Within GGA-PBEsol, a neutral missing In atom (VIn) (site 5 of 7) in triclinic In7P5As2 (No. 1) (vs. pure elements, 28 atoms/cell) is found to have a defect formation energy of 3.72 eV. Within MACE-MPA-0 (machine-learned potential), a neutral O interstitial defect (O_{i}) in cubic PdSn2 (No. 225) (24-atom host supercell, Pd-rich regime) is found to have a defect formation energy of -0.83 eV. A neutral V vacancy in KV3Sb5 (P6/mmm) (27-atom cell, from the pure elements) was studied in MACE-MPA-0 (machine-learned potential), where its defect formation energy equals 1.23 eV. Within GGA-PBEsol, a neutral missing Sb atom (VSb) in hexagonal Pt2BiSb (No. 187) (vs. pure elements, 32 atoms/cell) is found to have a defect formation energy of 1.95 eV. Within GGA-PBEsol, a neutral S interstitial in CdZn5S5Se (Cm) (36-atom cell, from the pure elements) (remark: doubtful: it relaxed to a cell whose proportions differ from the given one's by over 8%) is found to have a defect formation energy of 1.69 eV. A neutral P-on-As antisite defect (PAs) in trigonal CaMg2PAs (No. 156) (vs. pure elements, 45 atoms/cell) was studied in GGA-PBEsol, where its defect formation energy equals -0.08 eV. A neutral Se-on-S antisite defect (SeS) in triclinic Rb2As2SSe3 (No. 1) (vs. pure elements, 32 atoms/cell) was studied in r2SCAN+rVV10, where its defect formation energy equals 0.27 eV. Within HSE, a neutral Mn vacancy in Mg3MnN3 (Cmcm) (28-atom cell, from the pure elements) is found to have a defect formation energy of 5.32 eV.